Simulation summary

WMoS2Se2 (P-6m2), +0.5% uniaxial strain along [1-100] / rev-vdW-DF2 / E(ε) − E(0) 0.254 meV/atom / applied uniaxial stress (σ > 0 for tension) 0.967 GPa
indium mononitride / PBE / bulk elastic modulus 120 GPa; vs measured: bulk modulus = 144 GPa (wurtzite, X-ray diffraction)
trigonal GaInAs<sub>2</sub> (#156) / PBEsol / theoretical density 5.456 g/cm³ / mean nearest-neighbour distance 2.503 Å / a-axis length 4.142 Å / c-axis length 6.848 Å / average As-site bond length (4 nearest neighbors) 2.549 Å
orthorhombic Ni<sub>4</sub>Gd<sub>3</sub>Si<sub>4</sub> (#71) / PBE+U / highest spin moment of any atom 6.930 μ_B